Computed values

According to PBEsol, a neutral missing zinc atom (next to 4 Hf and 4 Zn) in cubic HfPdZn2 (space group F-43m) (32-atom supercell) has a density of states within about 0.4 eV of the Fermi level of 0.471 states/eV per atom.
According to vdW-DF3-opt1, monoclinic CaAuMgZnGa (space group C2) has a density of states within about 0.4 eV of the Fermi level of 0.456 states/eV per atom.
According to PBE0, manganese at the rhodium position in trigonal RhTeBr (space group P3m1) (1-in-9 replacement) has a calculated gap between filled and empty levels of 0.000 eV, a net spin moment of the cell of 4 μB and a largest spin moment on one atom of 4.366 μB.
At the N12 level, the (010) surface of cotunnite-type MnF2 (space group Pnma) (10.5 Å film) (remark: not the ground state) shows an electron affinity of 4.0 eV.
According to PBEsol, orthorhombic In2Al2PSb3 (space group Cmm2) has a shear modulus (Hill average) of 26.58 GPa, a Young's modulus (Hill average) of 68.41 GPa, a highest zone-centre vibration of the computed cell of 354.7 cm⁻¹, a Poisson's ratio (Hill average) of 0.287, a Vickers hardness (empirical estimate) of 4.013 GPa and a longitudinal speed of sound in a polycrystal of 4.298 km/s.
At the r2SCAN+SOC level, the (001) surface of monoclinic CoNi2Se4 (space group C2/m) (15.9 Å thick film) shows a work function of 5.3 eV.
At the PET-OMAD-S+D3(BJ) (machine-learned potential) level, tetragonal LiAgGa2S4 (space group I-4) shows a bulk modulus of 61 GPa.
At the PBEsol level, the (101) surface of Ca4InSb (space group P4/mmm) (12.9 Å film) shows a surface energy of 0.5 J/m2.
According to r2SCAN+rVV10, trigonal Fe6BSi2 (space group P31m) has a density of states within about 0.4 eV of the Fermi level of 0.419 states/eV per atom, a spin polarisation near the Fermi level of -52.74 % and a largest spin moment on one atom of 2.476 μB.
At the r2SCAN level, monoclinic Sc2Zn2Si (space group C2/m) shows a reflectance at 589 nm of 48.70 %, a refractive index at 589 nm of 2.960, an extinction coefficient at 589 nm of 2.720, a refractive index at 193 nm of 1.181 and an extinction coefficient at 193 nm of 2.257.
According to PBEsol, a (110)-oriented film of GdCu (approximately 12 Å thick, with In on the outermost Cu sites) has a mean distance to the nearest neighbour of 2.941 Å, a height between the outermost atoms of 10.42 Å and a distance from a replaced site to the nearest atom of the rest of the film of 2.994 Å.
At the HSE03 level, the (100) surface of tetragonal CaPt3Si (space group I4mm) (6.0 Å thick film) shows a calculated band gap of 0.0 eV.
According to SevenNet-0 (machine-learned potential), the (010) surface of MnOF2 (space group P21/c) (12.3 Å film) has a surface energy of 0.4 J/m2.
According to PBEsol, Re substituting for Co in Mn2CoAl (space group F-43m) (1 in 8) (remark: doubtful) has a net spin moment of the cell of 14.03 μB and a largest spin moment on one atom of 2.484 μB.
According to r2SCAN, a neutral missing zirconium atom (site 1 of 3) in rhombohedral HfZr3NbN5 (space group R3m) (vs. pure elements, 30 atoms/cell) has a formation energy of 2.1 eV.
At the SOGGA11 level, aluminum at the germanium position (site 1 of 2) in hexagonal Mn3Fe3Ge2 (space group P-6m2) (1-in-6 replacement) shows a density of states within about 0.4 eV of the Fermi level of 1.250 states/eV per atom, a spin polarisation near the Fermi level of 2.99 %, a net spin moment of the cell of 33.73 μB and a largest spin moment on one atom of 1.904 μB.